Calculated properties

HSE06 predicts that Ti_{Hf} in monoclinic hafnia (spin magnetic moments of 1 and 2 μB in charge states -1 and -2, respectively) (remark: the host also self-traps holes; such values missed their lab check) has a luminescence band width at 0 K for capture of a hole by the defect with charge -2 of 0.56 eV.